Simulation summary

D022 NbAl3 (space group I4/mmm) | PET-MAD-S 1.6 (machine-learned potential) | highest zone-center phonon frequency of the computed cell: 367.3 cm-1
Ag8Sn3Ge (space group P1, No. 1) | DFT-PBEsol | N(E) within ~0.4 eV of EF: 0.327 states/eV per atom | highest zone-center phonon frequency of the computed cell: 145.7 cm-1 | energy of mixing ΔE_mix (reference states: Ag2Sn and Ag2Ge, both in space group C2/m): 0.581 meV atom⁻¹
ZrSn2 (space group I4/mcm) | DFT-HSE06 | computed energy band gap: 0.00 eV
Ti4RhCu3 (space group P4mm, No. 99) | DFT-HSE06 (remark: without LO-TO splitting) | maximum zone-center phonon frequency (no LO-TO splitting): 315 cm-1
TaPbP (space group P4/nmm) | RPA@r2SCAN | ΔEf: 0.32 eV per atom
MgYZn2In (space group I-4m2) | DFT-r2SCAN | N(E) within ~0.2 eV of EF: 0.424 states/eV per atom
BePb2S3 (space group Immm) | DFT-HSE06 (remark: doubtful: it includes the strain energy of another functional's geometry) | ΔEf: -0.41 eV per atom
In4NPAs2 (space group R3m, No. 160), -2% uniaxial strain along [1-100] | DFT-PBEsol | minimum optical phonon frequency ω_min at the Γ point (imaginary modes negative): 32.08 cm-1
Ba4LiAg3P4 (space group Imm2, No. 44) | SCAN0 (remark: doubtful: it includes the strain energy of another functional's geometry) | energy of mixing ΔE_mix (reference states: BaAgP and BaLiP, both in space group P63/mmc): -0.998 meV atom⁻¹
Zr3Si4C7 (space group R3m, No. 160) | MACE-MPA-0 (machine-learned potential) | volume: 13.1 Å^3/atom
hexagonal tungsten mononitride (space group P-6m2, No. 187) | DFT-PBEsol | N(E) within ~0.4 eV of EF: 0.500 states/eV per atom | Voigt–Reuss–Hill shear modulus: 176.3 GPa | polycrystalline Young's modulus (Hill): 462.4 GPa | C11: 685.4 GPa | C12: 208.2 GPa | C13: 292.0 GPa; vs experimental value: WN (phase not stated): Young's modulus = 390 GPa (single crystal)
BiScO2S (space group P4mm) | SevenNet-l3i5 (machine-learned potential) | Voigt–Reuss–Hill shear modulus: 20.63 GPa | polycrystalline Young's modulus (Hill): 57.47 GPa | C11: 156.8 GPa | C12: 82.73 GPa | C13: 63.78 GPa | C33: 101.5 GPa
YRh2Sn (space group I4/mmm, No. 139) | DFT-PBEsol | compression modulus: 154 GPa
TiRu4Zn2Ge (space group P4/mmm, No. 123) | DFT-PBEsol (remark: without LO-TO splitting) | maximum zone-center phonon frequency (no LO-TO splitting): 269 cm-1
LaNi2Si (space group R-3m, No. 166) | DFT-r2SCAN (remark: doubtful: the average over energy may be far from the value at the Fermi level itself, and can even change the other way) | N(E) within ~0.2 eV of EF: 0.608 states/eV per atom
isoferroplatinum (FePt3) | DFT-r2SCAN (remark: not the ground state) | net spin moment: 1.19 Bohr magnetons per atom; vs experimental value: FePt3 (disordered, Fm-3m): saturation moment per atom = 1 μB (disordered by plastic deformation, 24.9 at.% Fe)
CuCNSe (space group P63mc, No. 186), on the lattice of CuCNS | M08-HX | computed smallest direct gap: 5.130 eV
GaBP2 (space group R3m, No. 160), +3% uniaxial strain along [1-100] | DFT (LDA) | energy relative to the unstrained structure: 7.682 meV atom⁻¹ | uniaxial stress (tension positive): 5.350 GPa
HfZrSe2Te2 (space group P-3m1, No. 164) | optB88-vdW (remark: without LO-TO splitting) | maximum zone-center phonon frequency (no LO-TO splitting): 221 cm-1
SrAuSn (space group P4/nmm, No. 129) | HISS | N(E) within ~0.2 eV of EF: 0.483 states/eV per atom
Ba2NiCd (space group R3m, No. 160) | DFT (LDA) | computed energy band gap: 0.00 eV
niobium subnitride (space group P42/mnm, No. 136) | DFT-r2SCAN | mass density: 8.081 g cm⁻³ | average distance from each atom to its closest neighbor: 2.098 Å | a-axis lattice constant: 5.156 Å | length of lattice vector c: 3.089 Å | average nearest-neighbor distance at the 3-coordinate Nb site: 2.157 Å; vs experimental value: Nb2N (hexagonal close-packed, P63/mmc): density = 8.08 g/cm³ (pycnometry)
LaAg2GeSi (space group I4mm, No. 107), +2.4% biaxial strain in the (001) plane | DFT-r2SCAN | a-axis lattice constant: 4.440 Å | length of lattice vector c: 10.58 Å | mass density: 7.248 g cm⁻³ | average distance from each atom to its closest neighbor: 2.666 Å | shortest Ge–X distance (X in the first shell): 2.391 Å | longest Ge–neighbour distance in the first coordination sphere: 2.702 Å
Ti4IrZn3 (space group P4/mmm, No. 123) | PBEsol+DMFT | computed energy band gap: 0.00 eV